DFT results

| formula | symmetry | system | functional | remark | result |
|---|---|---|---|---|---|
| PtTa | Pmma | neutral Pt-site vacancy (site 1 of 2), supercell of 24 atoms | r²SCAN | - | average outward relaxation of the first-neighbor shell around the defect -0.014 Å; maximum atomic displacement in the host lattice 0.131 Å |
| Cu3VSe2Te2 | Cmm2 | neutral V-on-Te antisite, 32-atom cell, from the pure elements | r2SCAN+rVV10 | doubtful: it includes the strain energy of another functional's geometry | defect formation energy 4.40 eV |
| AgPt2Sc4Zn | R-3m | (11-20) face, 11.6 Å thin film | HISS | - | vacuum work function 3.82 eV |
| Sc4RuInGa2 | R-3m | neutral Ga vacancy, 32-atom cell | GGA-PBEsol | - | density of electronic states g(E) within roughly 0.4 eV on either side of the Fermi level 0.522 states/eV per atom |
| CHf2Mg | R-3m | (11-20) face, 6.5 Å thin film | HSE | - | density of electronic states g(E) within roughly 0.2 eV on either side of the Fermi level 0.652 states/eV per atom |
| Au2Ge2ScY | P3m1 | - | r²SCAN | - | calculated E_gap 0.00 eV |
| Ta6Mo5Co | Immm | neutral Mo vacancy (site 3 of 3), 24-atom cell | N12 | - | density of electronic states g(E) within roughly 0.4 eV on either side of the Fermi level 0.757 states/eV per atom |
| CrRu2 | Pnma | (010) face, 6.0 Å thin film | vdW-DF2 | doubtful | vacuum work function 4.67 eV |
| Al4Ga2InN7 | R3m | substitutional C impurity at the N site (site 5 of 7), 1/21 substitution | LDA | doubtful: the moment doesn't fit the electron count, so bands are partly filled on this k-mesh | total spin magnetic moment of the cell 0.744 Bohr magnetons; largest on-site spin moment 0.189 Bohr magnetons |
| ordered HgSe0.2Te0.8 | Cm | (010) face, 6.8 Å thin film | r²SCAN | - | ionization potential 5.16 eV |
| Ba4InO | - | (001)-oriented slab, approximately 9 Å thick, indexed in the ordered unit cell, with Sr on the outermost Ba sites | rev-vdW-DF2 | - | vacuum work function 2.20 eV |
| ordered Cd0.5Hg0.5Se0.75Te0.25 | P3m1 | neutral Hg-site vacancy (next to 4 Se), supercell of 32 atoms | LDA | - | calculated occupied-unoccupied gap 0.000 eV |